First-principles data

Calculations on Ca5As4 (space group Cmce) with r2SCAN+rVV10 yield a m$_{e}$* (DOS) of 4.5 m0, an effective density of states for electrons at T = 300 K of 2.4e+20 cm⁻³, a CB1–CB2 separation of 0.00 eV, a m$_{h}$* of 0.67 m0, an effective hole mass for density of states calculations of 0.85 m0 and a 300 K effective density of valence-band states N$_{V}$ of 2e+19 cm⁻³.
Calculations on the Y-Mg-Zn compound Y$_{6}$Mg$_{3}$Zn (space group No. 11) with DFT (r2SCAN) yield a zz component of the Zn electric-field-gradient tensor in its principal axis system of 1.17 ×10²¹ V/m², an EFG asymmetry parameter η at the Zn site of 0.23, a magnitude of the Zn quadrupole coupling constant of 3.44 MHz and a highest-frequency Zn NQR line of 1.02 MHz.
Calculations on the gallium titanium iodide GaTiI$_{4}$ (space group No. 12) with r2SCAN+U+rVV10 yield a formation enthalpy of -0.71 eV/atom.
Calculations on Cs$_{2}$KSbCl$_{6}$ (space group No. 14) with r2SCAN+rVV10 yield a formation enthalpy of -1.88 eV/atom.
Calculations on Ca4HgCdPb2 (space group R-3m) with DFT (r2SCAN) yield a zz component of the Cd electric-field-gradient tensor in its principal axis system of -0.11 ×10²¹ V/m², an EFG asymmetry parameter η at the Cd site of 0.00 and a zz component of the Pb electric-field-gradient tensor in its principal axis system of -0.04 ×10²¹ V/m².
Calculations on the 119Sn Mössbauer spectrum of Sr-Rh-Sn compound Sr$_{2}$Rh$_{2}$Sn (space group No. 15) with DFT (r2SCAN) yield a Sn Mössbauer isomer shift with respect to CaSnO$_{3}$ or SnO$_{2}$ of 1.79 mm/s, a quadrupole splitting ΔE$_{Q}$ of Sn of 0.78 mm/s, a zz component of the Sn electric-field-gradient tensor in its principal axis system of -9.37 ×10²¹ V/m² and an EFG asymmetry parameter η at the Sn site of 0.15.
Calculations on HgP$_{2}$H$_{4}$ (space group No. 9) with hybrid DFT (HSE06) yield a calculated minimum direct band gap of 3.37 eV, a calculated E$_{g}$ (with SOC) of 3.22 eV and a calculated lowest direct energy gap with spin–orbit effects of 3.30 eV.
With DFT (r2SCAN), we obtain for the Y-Ir compound Y$_{5}$Ir (space group No. 12) a d ln M/d ln V of 3.83 and a bulk modulus of 46.9 GPa.